DFT results

An N atom (in ClH4HfN2; bonded to 2 H and Hf; one of 2 alike) of the adsorbed product of the step N-HfCl2(NH2)* + NH3 → N-HfCl(NH2)2* + HCl (earlier: HfCl4 binds at N-H and loses Cl as HCl, then NH3 replaces the grafted group's Cl with NH2, releasing HCl) on β-Si3N4(0001) with 6.0 NH2 and 6.0 NH per nm² (coverage 0.67 per nm²) was studied in r2SCAN ΔSCF on r2SCAN+rVV10 geometries (remark: not checked against measurements; the product may have lower forms), where its N 1s binding energy shift relative to N bonded to 3 H in gas-phase NH₃ equals -4.72 eV, its N 1s CLS in the initial-state approximation, relative to N bonded to 3 H in an isolated NH₃ molecule equals -2.00 eV and its final-state contribution to the N 1s core-level shift relative to N bonded to 3 H in gas-phase NH₃ equals -2.72 eV.
Within LAK ΔSCF on r2SCAN geometries, an N atom (bonded to 5 Ti at 2.04 to 2.16 Å; 4.0 Å from the defect's centre; in the electrode's outer plane) at Y on Al's site (3.6 Å into the amorphous Al2O3 from the electrode's outer plane) in a stack of amorphous Al₂O₃ capacitor with TiN(001) electrodes and 5.2 excess O atoms per nm² (remark: atoms' shifts narrowly missed their lab check; one small model of the interface; the stack has a lower, rebuilt form; includes a wider rearrangement of the stack; atoms move off their sites) is found to have a ΔBE (N 1s, same atom, with defect minus without) of -0.13 eV.
An N atom (in C11H22HfN3; bonded to 2 C and Hf; one of 2 alike) of reacted HfCp(NMe2)3 (split into C11H22HfN3 (on Al and Ru) and H (on Ru)) on clean RuAl(110) (adsorbed at a surface density of 1.00 × 10¹⁴ per cm²) was studied in RPBE ΔSCF on r2SCAN+rVV10 geometries (remark: not checked against measurements; other products may be lower; the hole is probably overscreened in this small cell), where its N 1s XPS chemical shift vs. gas-phase Hf(C5H5)[N(CH3)2]3 (N bonded to 2 C and Hf) after adding the surface's pre-adsorption work function equals -0.50 eV.
Within HSE06 ΔSCF on r2SCAN geometries, a N atom occupying an O lattice site complexed with a missing O atom in wurtzite ZnO (charge +1, atom: N with 4 Zn at 1.86 to 1.93 Å, part of the defect) (remark: such values missed their lab check) is found to have a ΔE_B(N 1s) relative to N_O (q = -1) of 1.13 eV.
Within r2SCAN ΔSCF on r2SCAN+rVV10 geometries, an N atom (in a molecule with no bond to the surface; bonded to 2 H and C; accepting an H bond from O, donating 2 H bonds to O) of intact adsorbed aniline on α-cristobalite SiO₂(101) surface with 2.4 OSi(CH3)3 and 2.4 OH groups per nm² (adsorbed at a surface density of 0.61 × 10¹⁴ per cm²) (remark: not checked against measurements; one of several forms of this termination) is found to have a N 1s CLS vs. N bonded to 2 H and C in gaseous benzenamine of -1.35 eV, an initial-state part of the N 1s shift (relative to N bonded to 2 H and C in gaseous aniline) of -0.20 eV and a final-state (screening) part of the N 1s shift (relative to N bonded to 2 H and C in gaseous aniline) of -1.15 eV.
An Al atom occupying an In lattice site complexed with a N atom occupying an O lattice site in cubic In₂O₃ (charge +1, on the In site with 6 O at 2.13 to 2.23 Å, atom: N with 1 O at 1.60 Å, 1 Al at 1.93 Å and 2 In at 2.30 Å, part of the defect) was studied in HSE06 ΔSCF on r2SCAN geometries (remark: such values missed their lab check), where its ΔE_B(N 1s) relative to N_O (q = -1) equals 2.83 eV.
Within RPBE ΔSCF on r2SCAN+rVV10 geometries, an N atom (in C4H12NSi; bonded to 2 C and Si, and to Si of the surface) of reacted SiH3(NEt2) (split into C4H12NSi (on Co and Si) and H (on Co and Si)) on bare CoSi2(111), ending in a Si-Co-Si trilayer (coverage 0.91 per nm²) (remark: not checked against measurements; other products may be lower) is found to have a core-level N 1s binding-energy shift (relative to N bonded to 2 C and Si in gaseous SiH3(NEt2), after adding the adsorbate-free surface's work function) of 0.25 eV.
A Si atom occupying a N lattice site in hexagonal GaN (charge -1, atom: N with 4 Ga at 1.91 to 1.97 Å, 3.3 Å from the defect) was studied in PBEsol ΔSCF on r2SCAN geometries (remark: such values missed their lab check), where its ΔE_B(N 1s) relative to the perfect crystal equals -0.55 eV.